Computed values

Task: estimate the r²SCAN result for Na4O5W (P-1, no. 2).
Answer: density ρ 5.01 g/cm3, decomposition energy (negative if stable) -138 meV/atom and cohesive energy 4.83 eV per atom

Task: estimate the r2SCAN+rVV10 result for BeCd2ZnAs8 (P-1).
Answer: density ρ 5.22 g/cm3, decomposition energy (negative if stable) 38 meV/atom and cohesive energy 2.86 eV per atom

Task: estimate the optB86b-vdW result for Ba16CuZn3Ga4N16 (Imm2).
Answer: density ρ 5.56 g/cm3, decomposition energy (negative if stable) 42 meV/atom and electronic density of states at the Fermi level N(E_F) 0.32 per eV per atom

Q: What does r2SCAN+rVV10 give for Cs2Ge4HgTe8 (I-42m, no. 121)?
A: The density ρ is 4.69 g/cm3, the decomposition energy (negative if stable) is 98 meV/atom and the cohesive energy is 2.87 eV per atom.

Task: estimate the r²SCAN result for In4S3 (P4_2/m, no. 84).
Answer: density ρ 4.72 g/cm3, decomposition energy (negative if stable) 60 meV/atom and cohesive energy 3.18 eV per atom

Task: estimate the r²SCAN result for BBeTa (P6_3/mmc, no. 194).
Answer: density ρ 11.26 g/cm3, decomposition energy (negative if stable) 18 meV/atom, cohesive energy 6.66 eV per atom and electronic density of states at the Fermi level N(E_F) 0.08 per eV per atom

Task: estimate the r²SCAN result for Ga2O9Pd6 (P2/m, no. 10).
Answer: density ρ 7.55 g/cm3, decomposition energy (negative if stable) 41 meV/atom, cohesive energy 4.25 eV per atom and electronic density of states at the Fermi level N(E_F) 0.14 per eV per atom

Task: estimate the r²SCAN result for KNa4LiAlAs3 (P-1).
Answer: density ρ 2.75 g/cm3 and cohesive energy 2.54 eV per atom

Q: What does r²SCAN give for NbMn (Pm-3m)?
A: The density ρ is 8.64 g/cm3, the decomposition energy (negative if stable) is 49 meV/atom, the cohesive energy is 4.81 eV per atom and the electronic density of states at the Fermi level N(E_F) is 0.30 per eV per atom.

Task: estimate the r2SCAN+rVV10 result for Mg6As3P (P42/nmc).
Answer: density ρ 2.89 g/cm3, decomposition energy (negative if stable) 24 meV/atom and cohesive energy 3.13 eV per atom

Q: What does r²SCAN give for Al3LiMg2Te7 (C2, no. 5)?
A: The density ρ is 4.11 g/cm3 and the cohesive energy is 3.23 eV per atom.

Task: estimate the r2SCAN+rVV10 result for Ba5Bi4 (Cmce, no. 64) (spin-unpolarized).
Answer: density ρ 6.59 g/cm3 and cohesive energy 3.56 eV per atom

Task: estimate the r²SCAN result for Fe4H24Mg7Na (P-43m, no. 215).
Answer: density ρ 2.76 g/cm3, decomposition energy (negative if stable) 36 meV/atom, cohesive energy 2.70 eV per atom and electronic density of states at the Fermi level N(E_F) 0.22 per eV per atom

Task: estimate the r²SCAN result for Al2AsNZr5 (C2/c, no. 15).
Answer: density ρ 6.16 g/cm3, cohesive energy 5.83 eV per atom and electronic density of states at the Fermi level N(E_F) 0.483 per eV per atom

Q: What does r²SCAN give for GeNiTe (P2_13, no. 198)?
A: The density ρ is 7.72 g/cm3, the decomposition energy (negative if stable) is 86 meV/atom, the cohesive energy is 3.72 eV per atom and the electronic density of states at the Fermi level N(E_F) is 0.27 per eV per atom.

Experiment gives B2O3 (amorphous, vitreous) a density of 1.8766 g/cm³ (273 K). Experiment gives B2O3 (hexagonal, P3121) a cohesive energy of 6.4718 eV per atom (0 K).
Q: What does r²SCAN give for B2O3 (Cmcm)?
A: The density ρ is 2.32 g/cm3, the decomposition energy (negative if stable) is 35 meV/atom and the cohesive energy is 6.69 eV per atom.